Calculated properties

Si3N4, recoiling N atom, β-Si3N4 structure, on a threefold axis, bonded to 3 Si, 182-atom cell at 0 K, kicked about 3° off the line of one of its bonds, towards that neighbour, 3° from pointing at a bonded neighbour, 87° from the c axis, on a line that passes 0.1 Å from the Si atom 1.7 Å ahead, one trajectory after a recoil of 51.4 eV by r²SCAN molecular dynamics => time of maximum E_pot 61.9 fs, displacement of the primary knock-on atom from its lattice site at maximum potential energy 2.61 Å, closest approach between any two nitrogen atoms in the cell 1.34 Å, N–Si distance of closest approach in the simulation cell 0.97 Å, closest approach between any two silicon atoms in the cell 1.96 Å
α-cristobalite SiO₂(101) with a single-silanol density of 4.9 nm⁻², band of the skeletal bend at N bonded to two C and Mo (mixed with the skeletal bend at Mo bonded to three N and O; torsion of CH3 bonded to N; one mode per cell) at the reacting site before the step O-Mo(NMe2)3* → O-MoH(NMe2)2* + MeN=CH2 (earlier: Mo(NMe2)4 binds at O-H and loses NMe2 as HNMe2), in-plane cell area of 1.6 nm² by DFT-PBEsol (remark: not checked against measurements; less sure, as it couples to atoms that were held) => surface-normal component of the infrared intensity per cell 3.0 km/mol
gas-phase ion-pair formation e⁻ + Cr(CO)4(NCMe) → Cr(CO)4⁻ + MeCN⁺ + e⁻, NCMe: acetonitrile by r²SCAN-D4//ωB97X-D3(BJ) (remark: not checked against measurements) => thermodynamic threshold (T = 0 K) 11.19 eV
clean wurtzite ZnO(101̄0), Ti atom (in C9H21O3Ti; bonded to 3 O, and to 2 O and Zn of the surface) of the adsorbed product of the step Ti(OiPr)4 → Ti(OiPr)3* + OiPr*, adsorbate coverage of 0.75 per nm² by r²SCAN ΔSCF on r²SCAN+rVV10 geometries (remark: not checked against measurements; the product may have lower forms; less sure, as electrons probably drifted into a level that the hole pulls down; less sure for a transition metal in a compound) => core-level Ti 2p3/2 binding-energy shift (relative to Ti bonded to 4 O in gaseous Ti(OiPr)4) 0.59 eV, final-state (screening) part of the Ti 2p3/2 shift (relative to Ti bonded to 4 O in gaseous Ti(OiPr)4) -1.68 eV
ordered Hf₀.₅Zr₀.₅O₂ (space group Pc, monoclinic), Ta-on-Hf substitution, total magnetization (μB): 2 for q = -1, 1 for q = -2 by DD-r²SCAN (remark: one charge is never the lowest (negative U); the host also self-traps holes; such values missed their lab check) => emission FWHM at 0 K for hole capture in charge state -2 0.46 eV
an O vacancy near the interface of SiO2 on the polar faces of Al0.25Ga0.75N, 1.1 Å into the amorphous SiO2 from interface 2, the N face, (000-1), of Al0.25Ga0.75N against SiO2, total charge 0, reaction: Si-Si + H2O → Si-OH + H-Si by RPBE (remark: one path at one site in one model; the bonds that change differ from those named; an end point may not be fully relaxed; more than one step, with one saddle converged; the path dips below its end; not checked against measurements) => energy of the transition state relative to the final state 1.88 eV
gas-phase ion-pair formation e⁻ + YH(NMe2)2 → YH(NMe2)⁻ + NMe2⁺ (rearranged) + e⁻ by CCSD(T)//ωB97X-D3(BJ) (remark: not checked against measurements) => thermodynamic threshold (T = 0 K) 8.54 eV
dicobalt hexacarbonyl tert-butylacetylene adsorbed on bare hexagonal La2O3(0001), not dissociated, surface concentration 0.83E14 cm-2 by r²SCAN+rVV10 (remark: not checked against measurements) => electronic adsorption energy ΔE_ads, exothermic negative -1.71 eV
gaseous Ir(O2CH)2, name: bis(formato)iridium by binary-encounter-Bethe (BEB) theory on G0W0 levels//ωB97X-D3(BJ) (remark: not checked against measurements) => Maxwellian electron-impact ionization rate coefficient at Te = 2 eV 5.5e-16 m³/s, Maxwellian electron-impact ionization rate coefficient at Te = 3 eV 3.8e-15 m³/s, Maxwellian electron-impact ionization rate coefficient at Te = 5 eV 2.3e-14 m³/s, Maxwellian electron-impact ionization rate coefficient at Te = 10 eV 1.1e-13 m³/s
monoclinic HfO₂, defect pair of a Sc-on-Hf substitution and a H interstitial, defect charge +1, electron spin 1/2, point symmetry ~C1 by r²SCAN on HSE06 geometries => net unpaired spin on all hydrogen atoms combined 0.00 electrons, net unpaired spin on all hafnium atoms combined -0.04 electrons, net unpaired spin on all oxygen atoms combined 1.05 electrons, net unpaired spin on all scandium atoms combined -0.01 electrons
SiH₃ on the Si-precovered (7.2 atoms nm⁻²), Si-terminated tetragonal WSi₂(112) surface, in-plane cell area 1.24 nm² by rev-vdW-DF2 (remark: this method missed its lab check on clean surfaces; the surface itself rearranges; an adsorbed state may be short-lived) => ΔE_ads relative to the clean surface (positive = weaker adsorption) 0.13 eV
second transition state in the aqueous cleavage of the Ge-O bond of GeH3-OH by water, 3 further explicit waters, in pure water, associative path; at this point: Ge-O breaks and 2 H transfers by B3LYP-D4/C-PCM => Ge–O(leaving group) distance 2.197 Å, imaginary frequency (absolute value) 412 cm-1
S at the Σ11 (113)[1-10] symmetric tilt grain boundary in fcc Ag, substituting for Ag 1.4 Å from the boundary plane, one solute atom per 0.70 nm² by DFT-r2SCAN (remark: this method missed its lab check) => impurity segregation energy with respect to the substitutional position in bulk Ag (negative = attractive) -0.09 eV
amorphous In-Ga oxide (In:Ga = 1:1), O atom (bonded to 2 In and 2 Ga; 3.31 Å from the defect) at interstitial H (charge -1; as a hydroxyl; nearest metals In at 2.4 Å, Ga at 2.4 Å, Ga at 2.5 Å, Ga at 2.8 Å and Ga at 3.1 Å) by DFT-r2SCAN (remark: such values missed their lab check; a learned potential made the glass; it may ionize in a larger cell; metals trap two of the electrons, and in HSE06 such forms are almost never as stable as charge +1) => ¹⁷O quadrupolar coupling constant C_Q -2.30 MHz, asymmetry ηQ of the quadrupole coupling tensor 0.84
InAlP₂ (P-4m2) with a substitutional Cd concentration of 3.4×10²⁰/cm³ (3.12% of In lattice sites), ordered-alloy model without spin-orbit coupling, periodic arrangement of neutral dopant atoms, undoped bulk r2SCAN cell dimensions by LAK on r²SCAN geometries (remark: the same calculation in HSE06 missed its lab check) => c-axis optical mass m*_opt (undoped host, rigid bands, same hole concentration) 0.749 m₀, optical effective mass in the plane normal to c of the pure host with the Fermi level rigidly shifted to give the same hole density 0.591 m₀
diamond(111), with one H on each top C atom, after replacing 18.3 H per nm² by F, removal of one surface atom as CF4(g), surface area of 0.88 nm² per cell by RPBE//r²SCAN+rVV10 (remark: not checked against measurements; an upper bound; its electronic state is in doubt) => minimum removal energy over the sites sampled, any ligands coming from the surface 4.49 eV
FE Hf₀.₅Zr₀.₅O₂(001) (Pca2_1) between Si-terminated CoSi₂(001) plates with no voltage across them, 8 cation planes thick, ordered alloy, fluorite-type CoSi2 strained to fit the film, abrupt single-domain model, polarization counted from cubic fluorite, with 1/2 O added and 1/2 H added for each outermost cation at its top interface, polarized away from the top interface, planes counted from the interface that the polarization points away from by r²SCAN+rVV10 (remark: not checked against measurements; the electrode is strained by up to 5.1%; an electrode reconstructed) => mean Bader charge per cation in cation plane 1 2.68 e, mean Bader charge per cation in cation plane 2 2.67 e, mean Bader charge per cation in cation plane 3 2.67 e, mean Bader charge per cation in cation plane 4 2.67 e, mean Bader charge per cation in cation plane 5 2.67 e, mean Bader charge per cation in cation plane 6 2.67 e
oxidation of the Si–Ge bond in the SiGe cluster model Si(OH)F₂-GeH₃ by H₂O₂ in aqueous solution, reactants plus 3 explicit H2O, etchant conc. 1 M, multistep oxidative route by LC-ωPBE-D3(BJ)/SMD//B3LYP-D4 (remark: this method missed its lab check; ωB97M-V's barriers for Ge and SiGe are far above those from measured etch rates) => effective activation Gibbs energy at 25 °C (maximum rise above the lowest preceding minimum, reactants included) 85.4 kJ mol⁻¹, log10 of the Eyring rate constant per bond (s⁻¹) at 25 °C and 1 M etchant -2.2
otherwise clean Si(001)-2×1, reaction SiHCl2* → SiHCl* + Cl* (decomposition of an adsorbed fragment; the group's Cl moves to a surface Si atom that is three or more bonds from its site, and its Si atom bonds to a surface Si atom that is two bonds from its site) at the two atoms of one dimer (Si-SiHCl2 and Si-H), 2.36 nm² cell by transition-state theory on RPBE//r²SCAN+rVV10 (remark: r2SCAN+rVV10 missed its lab check on barriers; a state with two lone dangling bonds may have a lower, spin-polarized form; the reference surface relaxed to a lower form) => log10 of the rate coefficient for crossing the barrier, in s⁻¹, at 400 °C 7.1, log10 of the rate coefficient for crossing the barrier, in s⁻¹, at 600 °C 8.3, log10 of the rate coefficient for crossing the barrier, in s⁻¹, at 800 °C 9.1, log10 of the rate coefficient for crossing the barrier, in s⁻¹, at 1000 °C 9.6
a-In-Ga-O (cation ratio In:Ga = 3:1), O atom (neighbours Ga at 1.98 Å (which has 5 O), In at 2.19 Å (4 O), In at 2.26 Å (6 O), In at 2.30 Å (5 O); 2.63 Å from the defect) at an O vacancy holding one H (charge +1; as H on metal; the missing O was bonded to 3 In and 1 Ga; nearest metals In at 2.1 Å, In at 2.1 Å, Ga at 2.4 Å, In at 2.6 Å and In at 3.6 Å) by DFT-r2SCAN (remark: not checked against measurements; a learned potential made the glass; without the cell's charged background, about 0.2 eV higher per unit of positive charge; with the core hole its sign may differ) => initial-state ΔBE(O 1s) vs. the O mean in the defect-free film 0.50 eV, initial-state O 1s core-level binding energy shift relative to the same atom in the defect-free structure 0.34 eV
gaseous FeS, name: iron monosulfide by binary-encounter-Bethe (BEB) theory on G0W0 levels//ωB97X-D3(BJ) (remark: not checked against measurements) => total ionization cross section at an incident electron energy of 10 eV 0.662 Å², total ionization cross section at an incident electron energy of 12 eV 1.74 Å², total ionization cross section at an incident electron energy of 15 eV 3.25 Å², total ionization cross section at an incident electron energy of 20 eV 5.14 Å², total ionization cross section at an incident electron energy of 30 eV 7.43 Å², total ionization cross section at an incident electron energy of 50 eV 8.92 Å²
gaseous Co(CH3O)(EtCp) by ωB97X-D3(BJ) => electric dipole magnitude 1.47 D
clean InN(0001)-2×2 with In adatoms, neutral As atom on N's site, 1.30 nm² cell by HSE06-D3(BJ)//r²SCAN+rVV10 (remark: r2SCAN+rVV10 missed its lab check) => E(layer 2) − E(layer 6) -0.94 eV
amorphous Si₂N₂O with NH₂, OH and NH at 1.7, 3.4 and 3.4 per nm² respectively, recoil ejection of NH from the surface, single trajectory, recoil energy 10.66 eV, whole NH group kicked along the outward surface normal, 2 N–Si bonds to the surface, group's N atom 1.94 Å below the topmost atom, 1.18 nm² cell, 0 K by r²SCAN molecular dynamics (remark: a learned potential made the glass) => net restoring force F acting on the recoiling NH at 73.3 fs 0.03 eV/Å, net restoring force F acting on the recoiling NH at 87.17 fs 0.03 eV/Å